Calculated properties

Calculations on a C-site vacancy neighboring a N-for-C substitution (VC–NC) in 4H-silicon carbide (C_h–C_k site pair, M(q = 0) = 1 μ_B, M(q = -1) = 0 μ_B) with hybrid DFT (HSE06) (remark: such energies were too low in their lab check) yield a vertical emission energy for radiative electron capture at charge state 0 of 0.53 eV, a vertical optical transition energy for electron ionization at q = -1 of 1.51 eV, an E_em^vert (h⁺ capture, initial q = -1) of 1.63 eV and a vertical optical transition energy for hole ionization at q = 0 of 2.61 eV.

Calculations on GaSb (F-43m) with C on 1.56% of the Ga sites (2.7×10²⁰ cm⁻³) (periodic array of neutral dopants, at the undoped r2SCAN+rVV10 lattice, no spin-orbit coupling) with DFT (r2SCAN) (remark: not checked against measurements) yield an E_c(L) − E_CBM in the undoped host of 0.194 eV and an energy above the CBM of the electron valley 0.81 of the way from the zone center to X, without doping of 0.558 eV.

With HSE06 ΔSCF on r2SCAN geometries, we obtain for a Li interstitial defect neighboring a Si-for-Hf substitution (Li_i–Si_Hf) in baddeleyite-type hafnium oxide (charge +1, atom: Li with 5 O at 1.90 to 2.08 Å, 1 Si at 2.43 Å and 1 Hf at 2.78 Å, part of the defect) (remark: such values missed their lab check, which had only other elements) a ΔE_B(Li 1s) relative to Li_Hf (q = -3) of 0.63 eV.

With r2SCAN-D4//ωB97X-D3(BJ), we obtain for the reaction of Si(CH3)(OCH3)3 with CH3OH to form Si(OCH3)4 and CH4 in the gas phase (remark: the same calculation in ωB97M-V missed its lab check on activation energies) a ΔH‡ (298 K, singlet path, vs. separated reactants) of 141.9 kJ/mol.

Calculations on regular network La-O bond near the interface of a-SiO2 with an a-La2O3 overlayer (0.1 Å into the amorphous SiO2 from interface 1, total charge 0, reaction: La-O + H2O → La-OH + H-O) with HISS + transition-state theory with a kT/h prefactor (remark: one path at one site in one model; the bonds that change differ from those named; not checked against measurements) yield a log10 of the ZPE-corrected forward rate constant in s⁻¹ at 125 °C of -23.5, a log10 of the ZPE-corrected forward rate constant in s⁻¹ at 400 °C of -8.4, a zero-point-corrected log10 of the reverse reaction rate in s⁻¹ at 125 °C of 10.5 and a zero-point-corrected log10 of the reverse reaction rate in s⁻¹ at 400 °C of 11.7.

Calculations on wurtzite AlN with 4.17% Li and 4.17% Ta on the cation sublattice (σ = 0, Al44Li2Ta2N48 SQS (one configuration), lowest path found for P reversal of 48 f.u., no constraint on the path) with DFT (LDA) (remark: not checked against measurements) yield a polarization switching barrier of 78.2 meV per formula unit.

With DFT (r2SCAN), we obtain for interstitial Fe (Fe_i) diffusion in titanium carbide [Fm-3m] (remark: not checked against measurements) a migration energy for three-dimensional diffusion of 1.25 eV and a highest saddle-point energy along the Fe diffusion path relative to bulk Fe of 7.17 eV.

With DD-PBE0 on HSE06 geometries, we obtain for a W-for-Ga substitution (WGa) in zincblende gallium phosphide (charge +1, spin 1, about Td symmetry, nucleus: P with 1 W at 2.36 Å and 3 Ga at 2.40 Å, 2.36 Å from the atom with the most spin, mean of 4 alike) (remark: the isotropic part lacks core polarization) a ³¹P isotropic hyperfine interaction a_iso of -41.5 MHz and an anisotropic part of the ³¹P hyperfine tensor, (A∥ − a_iso)/2 of -3.52 MHz.

With HSE06 on r2SCAN geometries, we obtain for an In atom (bonded to 5 O; 3.46 Å from the defect) at an O vacancy with one H 2.5 Å away (charge -1; as H on metal; the missing O was bonded to 2 In and 1 Ga; the metals nearest to the vacant site are In at 1.4 Å, Ga at 1.6 Å, In at 2.2 Å, In at 3.2 Å and In at 3.5 Å) in In-Ga-Zn oxide (amorphous, 10:1:1 metal atomic ratio) (remark: such values missed their lab check, which had only other elements; a learned potential made the glass; metals trap two of the electrons, and in HSE06 such forms are almost never as stable as charge +1) a C_Q(¹¹⁵In) of 225 MHz.

With DFT (r2SCAN), we obtain for a Zn atom (bonded to 3 O at 1.86 to 1.93 Å) in In-Ga-Zn oxide (amorphous, 5:1:6 metal atomic ratio) (pristine, quenched model 5) (remark: such values missed their lab check; a learned potential made the glass) an electric quadrupole interaction constant C_Q(⁶⁷Zn) of 49.5 MHz and an electric field gradient asymmetry parameter of 0.35.

Calculations on the O self-interstitial neighboring a Si-for-La substitution (O_i–Si_La) in hexagonal lanthanum oxide (charge +2, spin 1/2, about Cs symmetry, nucleus: La with 7 O at 2.31 to 2.73 Å, 3.3 Å from the atom with the most spin, mean of 2 alike) with hybrid DFT (HSE06) (remark: the isotropic part lacks core polarization) yield a principal ¹³⁹La hyperfine coupling of smallest magnitude of -3.01 MHz, a principal ¹³⁹La hyperfine coupling of second-largest magnitude of -3.51 MHz and a ¹³⁹La A-tensor principal component (largest in magnitude) of 6.91 MHz.

With binary-encounter-Bethe (BEB) theory on G0W0 levels//ωB97X-D3(BJ), we obtain for gaseous P(SH)3 (name: tris(sulfanyl)phosphine) (remark: not checked against measurements) a total EI cross section (70 eV) of 16.6 Å², a total EI cross section (100 eV) of 15.4 Å², a total EI cross section (200 eV) of 11.4 Å², a total EI cross section (500 eV) of 6.29 Å² and a total EI cross section (1000 eV) of 3.72 Å².